Q: What does DFT-HSE06 give for wurtzite Al₀.₆₇Sc₀.₃₃N alloyed with Y at 4.17% of the cation sites (zero pressure, one Al₃₀Sc₁₆Y₂N₄₈ SQS)?
A: The piezoelectrically stiffened longitudinal sound velocity along the c axis is 8.50 km s⁻¹.

Task: estimate the r2SCAN+rVV10 result for w-AlN with Be at 12.5% of the metal sites and charge-balancing vacancies at 4.17% of the N sites (zero pressure, one Al₄₂Be₆N₄₆ SQS).
Answer: piezoelectrically stiffened longitudinal sound velocity along the c axis 10.92 km s⁻¹

Q: What does DFT (LDA) give for w-AlN with Mg at 18.8% of the metal sites and charge-balancing vacancies at 6.25% of the N sites (zero pressure, one Al₃₉Mg₉N₄₅ SQS)?
A: The piezoelectrically stiffened longitudinal sound velocity along the c axis is 9.50 km s⁻¹.

Q: What does DFT (LDA) give for wurtzite Al₀.₆₇Sc₀.₃₃N alloyed with Y at 16.7% of the cation sites ((0001) film, εxx = εyy = 0%, single SQS cell (Al₂₄Sc₁₆Y₈N₄₈)) (remark: not checked against measurements)?
A: The piezoelectrically stiffened longitudinal sound velocity along the c axis is 7.61 km s⁻¹.

Q: What does DFT-r2SCAN give for wurtzite Ga₀.₇₅Sc₀.₂₅N alloyed with Gd at 16.7% of the cation sites (zero pressure, one Ga₂₈Sc₁₂Gd₈N₄₈ SQS) (remark: not checked against measurements)?
A: The piezoelectrically stiffened longitudinal sound velocity along the c axis is 6.22 km s⁻¹.

Q: What does DFT (LDA) give for wurtzite GaN with Lu on 8.33% of the cation sites ((0001) film at +3% biaxial strain, one quasi-random Ga44Lu4N48 cell) (remark: not checked against measurements)?
A: The piezoelectrically stiffened longitudinal sound velocity along the c axis is 6.97 km s⁻¹.

Task: estimate the DFT (LDA) result for wurtzite GaN alloyed with B at 8.33% of the cation sites ((0001) film, εxx = εyy = -3%, single SQS cell (Ga₄₄B₄N₄₈)) (remark: not checked against measurements).
Answer: piezoelectrically stiffened longitudinal sound velocity along the c axis 8.66 km s⁻¹

Task: estimate the r2SCAN+rVV10 result for wurtzite-type GaN with lithium substituted on 2.08% and silicon on 4.17% of the cation sites (zero pressure, one Ga₄₅Si₂LiN₄₈ SQS) (remark: not checked against measurements).
Answer: piezoelectrically stiffened longitudinal sound velocity along the c axis 8.21 km s⁻¹

Q: What does DFT-PBEsol give for wurtzite AlN alloyed with Mg at 2.08% of the metal sites and O at 2.08% of the non-metal sites (zero pressure, one Al₄₇MgN₄₇O SQS)?
A: The piezoelectrically stiffened longitudinal sound velocity along the c axis is 10.74 km s⁻¹.

Q: What does DFT-PBEsol give for wurtzite Al₀.₈₃Sc₀.₁₇N alloyed with La at 16.7% of the cation sites (zero pressure, one Al₃₂Sc₈La₈N₄₈ SQS)?
A: The piezoelectrically stiffened longitudinal sound velocity along the c axis is 7.59 km s⁻¹.

Task: estimate the DFT-PBEsol result for wurtzite-type AlN with strontium substituted on 12.5% and tin on 12.5% of the cation sites (zero pressure, one Al₃₆Sr₆Sn₆N₄₈ SQS).
Answer: piezoelectrically stiffened longitudinal sound velocity along the c axis 8.28 km s⁻¹

Task: estimate the r2SCAN+rVV10 result for wurtzite-type Al₀.₆₇Sc₀.₃₃N with magnesium substituted on 2.08% and titanium on 2.08% of the cation sites (zero pressure, one Al₃₀Sc₁₆TiMgN₄₈ SQS).
Answer: piezoelectrically stiffened longitudinal sound velocity along the c axis 8.68 km s⁻¹

Q: What does DFT (LDA) give for wurtzite-type GaN with zinc substituted on 4.17% and tin on 4.17% of the cation sites (zero pressure, one Ga₄₄Zn₂Sn₂N₄₈ SQS) (remark: not checked against measurements)?
A: The piezoelectrically stiffened longitudinal sound velocity along the c axis is 7.96 km s⁻¹.

Task: estimate the DFT (LDA) result for wurtzite-type GaN with zinc substituted on 12.5% and molybdenum on 4.17% of the cation sites (zero pressure, one Ga₄₀Zn₆Mo₂N₄₈ SQS) (remark: not checked against measurements; the gap is narrow, which makes responses unsure).
Answer: piezoelectrically stiffened longitudinal sound velocity along the c axis 7.59 km s⁻¹

Task: estimate the DFT (LDA) result for wurtzite AlN alloyed with Lu at 50% of the cation sites (zero pressure, one Al₂₄Lu₂₄N₄₈ SQS).
Answer: piezoelectrically stiffened longitudinal sound velocity along the c axis 5.48 km s⁻¹

Task: estimate the DFT-HSE06 result for wurtzite ZnO with La on 4.17% of the cation sites and compensating vacancies on 2.08% of the cation sites (stress-free, one quasi-random Zn45La2O48 cell) (remark: not checked against measurements).
Answer: piezoelectrically stiffened longitudinal sound velocity along the c axis 6.16 km s⁻¹

Q: What does r2SCAN+rVV10 give for AlN (wurtzite), In content 8.33% of all cation sites, In in alternate (0001) layers only (Al₄₄In₄N₄₈ supercell, zero stress)?
A: The piezoelectrically stiffened longitudinal sound velocity along the c axis is 10.34 km s⁻¹.

Q: What does DFT-HSE06 give for wurtzite-type Al₀.₇₅Sc₀.₂₅N with calcium substituted on 4.17% and hafnium on 4.17% of the cation sites (zero pressure, one Al₃₂Sc₁₂Hf₂Ca₂N₄₈ SQS)?
A: The piezoelectrically stiffened longitudinal sound velocity along the c axis is 8.55 km s⁻¹.

Q: What does r2SCAN+rVV10 give for wurtzite AlN with Ca on 8.33% of the cation sites and Ti on 8.33% of the cation sites ((0001) film at -3% biaxial strain, one quasi-random Al40Ca4Ti4N48 cell) (remark: not checked against measurements)?
A: The piezoelectrically stiffened longitudinal sound velocity along the c axis is 10.56 km s⁻¹.

Q: What does r2SCAN+rVV10 give for wurtzite AlN with Y on 8.33% of the cation sites ((0001) film at +3% biaxial strain, one quasi-random Al44Y4N48 cell) (remark: not checked against measurements)?
A: The piezoelectrically stiffened longitudinal sound velocity along the c axis is 9.62 km s⁻¹.

Task: estimate the DFT-PBEsol result for wurtzite-type AlN with zinc substituted on 12.5% and hafnium on 12.5% of the cation sites (zero pressure, one Al₃₆Zn₆Hf₆N₄₈ SQS).
Answer: piezoelectrically stiffened longitudinal sound velocity along the c axis 7.78 km s⁻¹

Q: What does DFT-HSE06 give for w-AlN with Zn at 12.5% of the metal sites and charge-balancing vacancies at 4.17% of the N sites (zero pressure, one Al₄₂Zn₆N₄₆ SQS)?
A: The piezoelectrically stiffened longitudinal sound velocity along the c axis is 10.06 km s⁻¹.

Q: What does DFT-r2SCAN give for wurtzite Zn₀.₆₇Mg₀.₃₃O with cerium substituted on 2.08% of cation sites and a compensating cation-vacancy concentration of 2.08% of cation sites (zero pressure, one Zn₃₀Mg₁₆CeO₄₈ SQS) (remark: not checked against measurements)?
A: The piezoelectrically stiffened longitudinal sound velocity along the c axis is 6.70 km s⁻¹.

Q: What does DFT (LDA) give for wurtzite ZnO alloyed with Ca at 25% of the cation sites (zero pressure, one Zn₃₆Ca₁₂O₄₈ SQS) (remark: not checked against measurements)?
A: The piezoelectrically stiffened longitudinal sound velocity along the c axis is 5.96 km s⁻¹.

Task: estimate the DFT-PBEsol result for wurtzite Al₀.₇₅Sc₀.₂₅N alloyed with Ga at 33.3% of the cation sites (zero pressure, one Al₂₀Ga₁₆Sc₁₂N₄₈ SQS).
Answer: piezoelectrically stiffened longitudinal sound velocity along the c axis 8.05 km s⁻¹

Task: estimate the DFT (LDA) result for wurtzite AlN with Mg on 8.33% of the cation sites and Ti on 8.33% of the cation sites ((0001) film at +1% biaxial strain, one quasi-random Al40Mg4Ti4N48 cell) (remark: not checked against measurements).
Answer: piezoelectrically stiffened longitudinal sound velocity along the c axis 9.73 km s⁻¹

Task: estimate the DFT-r2SCAN result for wurtzite Al₀.₈₃Sc₀.₁₇N alloyed with Gd at 8.33% of the cation sites (zero pressure, one Al₃₆Sc₈Gd₄N₄₈ SQS).
Answer: piezoelectrically stiffened longitudinal sound velocity along the c axis 8.62 km s⁻¹

Task: estimate the DFT-PBEsol result for GaN (wurtzite) (-3% biaxial strain in the (0001) plane of the film) (remark: not checked against measurements).
Answer: piezoelectrically stiffened longitudinal sound velocity along the c axis 8.39 km s⁻¹

Task: estimate the DFT-r2SCAN result for C/O co-substituted wurtzite-type Al₀.₇₅Sc₀.₂₅N with anion fractions x_C = 2.08% and x_O = 2.08% (zero pressure, one Al₃₆Sc₁₂CN₄₆O SQS).
Answer: piezoelectrically stiffened longitudinal sound velocity along the c axis 9.30 km s⁻¹

Q: What does r2SCAN+rVV10 give for wurtzite-type GaN with calcium substituted on 12.5% and titanium on 12.5% of the cation sites (zero pressure, one Ga₃₆Ca₆Ti₆N₄₈ SQS) (remark: not checked against measurements)?
A: The piezoelectrically stiffened longitudinal sound velocity along the c axis is 7.33 km s⁻¹.

Q: What does r2SCAN+rVV10 give for wurtzite AlN alloyed with B at 16.7% of the cation sites ((0001) film, εxx = εyy = -2%, single SQS cell (Al₄₀B₈N₄₈)) (remark: not checked against measurements; linear only in small strains)?
A: The piezoelectrically stiffened longitudinal sound velocity along the c axis is 9.97 km s⁻¹.

Task: estimate the DFT-PBEsol result for wurtzite AlN with Zn on 16.7% of the cation sites and Si on 16.7% of the cation sites ((0001) film at +2% biaxial strain, one quasi-random Al32Zn8Si8N48 cell) (remark: not checked against measurements).
Answer: piezoelectrically stiffened longitudinal sound velocity along the c axis 9.61 km s⁻¹